First-principles data

r²SCAN predicts that the (010) surface of monoclinic wolframite-type CuWO4 (space group P2/c) (5.5 Å film) (remark: not the ground state) has an ionization energy of 7.05 eV.